With r2SCAN+U, we obtain for Ge2VO6 (space group C2/c, #15) a max. atomic moment of 0.80 μB, a μ_0M_s of 0.10 T and a min(E_non-FM) − EFM of 1 meV per magnetic atom.
With r2SCAN, we obtain for Ni8PdPt3Ir4O32 (space group Pmm2, #25) (remark: the magnetic order is undecided) a max. atomic moment of 1.09 μB, a μ_0M_s of 0.22 T, an abs(P(EF)) of 31 % and a min(E_non-FM) − EFM of 6 meV per magnetic atom.
Calculations on Co4Ni3Pt8 (space group I4/mmm, #139) with PBEsol (remark: the magnetic order is undecided) yield a max. atomic moment of 1.95 μB, a μ_0M_s of 0.73 T, an abs(P(EF)) of 53 % and a min(E_non-FM) − EFM of 3 meV per magnetic atom.
With r2SCAN+U, we obtain for Nd3Cu2Hf(PO4)(SO4)3(TeO3)4 (space group P1) (remark: 4f moments left out) a max. atomic moment of 0.73 μB.
Calculations on Ce2Hf5N9 (space group C2/m, #12) with r2SCAN (remark: the magnetic order is undecided) yield a max. atomic moment of 0.19 μB, a μ_0M_s of 0.00 T, an abs(P(EF)) of 0.00 % and a min(E_non-FM) − EFM of -1 meV per magnetic atom.
With r2SCAN, we obtain for Pt2FeGa (space group P2_1, #4) a max. atomic moment of 3.43 μB, a μ_0M_s of 0.00 T, an abs(P(EF)) of 0.00 % and a min(E_non-FM) − EFM of -45 meV per magnetic atom.
With HSE06, we obtain for Bi12AuGa11O48 (space group C2/m, #12) (remark: the magnetic order is undecided) a max. atomic moment of 0.37 μB and a μ_0M_s of 0.01 T.
Calculations on In2V3Cl8 (space group C2/m, #12) with r2SCAN+rVV10 yield a max. atomic moment of 2.43 μB, a μ_0M_s of 0.00 T and a min(E_non-FM) − EFM of -29 meV per magnetic atom.
Calculations on NaGdPd14S16 (space group C2, #5) with r2SCAN (remark: the magnetic order is undecided) yield a max. atomic moment of 6.94 μB, a μ_0M_s of 0.14 T and a min(E_non-FM) − EFM of 0.0 meV per magnetic atom.
With r2SCAN, we obtain for Li3LaGdNb19O32 (space group P1, #1) (remark: the magnetic order is undecided) a max. atomic moment of 6.77 μB, a μ_0M_s of 0.11 T and a min(E_non-FM) − EFM of 0.0 meV per magnetic atom.
With r2SCAN+U, we obtain for Mg4CoV3P16O48 (space group P1, #1) (remark: the magnetic order is undecided) a max. atomic moment of 2.63 μB, a μ_0M_s of 0.08 T and a min(E_non-FM) − EFM of -2 meV per magnetic atom.
Calculations on Zn2VF6 (space group P4_2/mnm, #136) with r2SCAN+U (remark: the magnetic order is undecided) yield a max. atomic moment of 2.28 μB, a μ_0M_s of 0.33 T and a min(E_non-FM) − EFM of 0.0 meV per magnetic atom.
With r2SCAN, we obtain for Hf2Zr4Ru5Pt2 (space group P4/m) (remark: the magnetic order is undecided) a max. atomic moment of 1.11 μB, a μ_0M_s of 0.00 T, an abs(P(EF)) of 0.00 % and a min(E_non-FM) − EFM of -1 meV per magnetic atom.
With r2SCAN, we obtain for VSiO3 (space group C2/c, #15) a max. atomic moment of 2.20 μB, a μ_0M_s of 0.00 T and a min(E_non-FM) − EFM of -193 meV per magnetic atom.
Calculations on ScMoSi62 (space group R3m, #160) with r2SCAN yield a max. atomic moment of 1.94 μB, a μ_0M_s of 0.00 T and a min(E_non-FM) − EFM of -3 meV per magnetic atom.
Calculations on KPb14MoS16 (space group I4/mmm, #139) with r2SCAN+rVV10 (remark: the magnetic order is undecided) yield a max. atomic moment of 2.06 μB, a μ_0M_s of 0.04 T and a min(E_non-FM) − EFM of -4 meV per magnetic atom.
With r2SCAN+rVV10, we obtain for RbGdIn7Ga3Te12 (space group C2, #5) (remark: the magnetic order is undecided) a max. atomic moment of 7.04 μB, a μ_0M_s of 0.11 T and a min(E_non-FM) − EFM of -1 meV per magnetic atom.
With r2SCAN, we obtain for TiWO4 (space group I4_1md, #109) a max. atomic moment of 0.61 μB, a μ_0M_s of 0.00 T, an abs(P(EF)) of 0.00 % and a min(E_non-FM) − EFM of -28 meV per magnetic atom.
Calculations on Ni2IrPt2 (space group I4mm, #107) with r2SCAN yield a max. atomic moment of 0.97 μB, a μ_0M_s of 0.00 T, an abs(P(EF)) of 0.00 % and a min(E_non-FM) − EFM of -18 meV per magnetic atom.
With r2SCAN, we obtain for CuMnSe2 (space group R3m, #160) a max. atomic moment of 4.08 μB, a μ_0M_s of 0.59 T, an abs(P(EF)) of 83 % and a min(E_non-FM) − EFM of 33.4 meV per magnetic atom.
With r2SCAN, we obtain for Gd2FeN3 (space group Immm, #71) a max. atomic moment of 6.86 μB, a μ_0M_s of 0.00 T and a min(E_non-FM) − EFM of -88 meV per magnetic atom.
Calculations on Ca2MnSnO6 (space group P2_1/c, #14) with r2SCAN+U yield a max. atomic moment of 2.64 μB, a μ_0M_s of 0.31 T and a min(E_non-FM) − EFM of 3 meV per magnetic atom.
With r2SCAN, we obtain for Sc3PdAl2 (space group Fd-3m, #227) a max. atomic moment of 0.15 μB, a μ_0M_s of 0.08 T, an abs(P(EF)) of 59 % and a min(E_non-FM) − EFM of 6 meV per magnetic atom.
Calculations on CrSiO3 (space group Pnma, #62) with r2SCAN+U yield a max. atomic moment of 3.11 μB, a μ_0M_s of 0.00 T and a min(E_non-FM) − EFM of -17 meV per magnetic atom.